DFT results

When H2 adsorbed on Si-terminated tetragonal WSi2(112) is calculated with rev-vdW-DF2 (remark: this method missed its lab check on binding energies), the Gibbs free energy change on adsorption (harmonic) at 200 °C and 10 Pa is 0.61 eV, the Gibbs free energy change on adsorption (harmonic) at 300 °C and 10 Pa is 0.74 eV and the Gibbs free energy change on adsorption (harmonic) at 400 °C and 10 Pa is 0.87 eV.

When the Ag_Zn-H_i associate in wurtzite zinc oxide [P6_3mc, No. 186] (charge 0, atom: O with 1 H at 0.98 Å and 3 Zn at 2.03 to 2.05 Å, 1.0 Å from the defect) is calculated with PBEsol ΔSCF on r2SCAN geometries (remark: such values missed their lab check), the ΔBE(O 1s) vs. defect-free bulk is 1.50 eV.

We ran RPBE//rev-vdW-DF2 on dissociation of adsorbed CH3Cl into CH3* and Cl* on Al-terminated Al3Ta(110) and found that its forward barrier E_a,fwd, referenced to the adsorbed reactant is 0.75 eV and its energy of the activated complex relative to the reactant in the gas phase is 0.77 eV.

When the point defect F_O in rock-salt magnesium oxide (in the growth that favours it most, with chemical potentials relative to the elements of -5.76 eV for F and -5.95 eV for O) is calculated with r2SCAN with HSE06 band edges (remark: not checked against measurements), the formation energy at the VBM for charge state +1 is -3.69 eV and the ΔH_f (E_F = E_VBM + E_g/2) is -0.42 eV.

We ran RPBE-D3//r2SCAN+rVV10 on HfF4 adsorbed on a β-Si3N4(0001) surface terminated with 6.0 NH2 nm⁻² and 6.0 NH nm⁻² (coverage 0.67 per nm², intact) (remark: not checked against measurements) and found that its energy of adsorption, negative when adsorption is favorable is -1.34 eV.

When the Cl-covered (8.5 atoms/nm²), Al/Ni-terminated NiAl(110) surface with one H adatom added (0.94 nm² cell) is calculated with RPBE//rev-vdW-DF2 (remark: the same calculation in rev-vdW-DF2 missed its lab check on clean surfaces), the formation energy referenced to gas-phase H2 is 0.40 eV and the adsorption energy penalty vs. the clean surface (positive = weaker binding) is 0.57 eV.

When SF6 on the bare p(2×2)-reconstructed Si(100) surface with buckled dimers (coverage 0.85 per nm², intact) is calculated with r2SCAN+rVV10 (remark: at best metastable, as a reacted form is lower in r2SCAN+rVV10), the net atoms-in-molecules (Bader) charge on the adsorbate is -0.05 e and the adsorption-induced change in vacuum level, ΔE_vac is -0.12 eV.

We ran r2SCAN+rVV10 on a parallel bilayer of MoSi2N4 sliding from AbBcBbA BcCaCcB to AbBcBbA CaAbAaC stacking (sites lettered from the bottom, anions in capitals) and found that its lattice constant (fixed at the monolayer value) is 2.891 Å.